Simulation summary

Ta substituting for Al at the Σ3 (112)[1-10] symmetric tilt grain boundary in RuAl with the CsCl structure, one impurity atom per 0.87 nm² | RPBE (remark: not checked against measurements) | segregation energy at the most stable site, relative to a substitutional site in bulk RuAl (negative = favorable segregation): -0.15 eV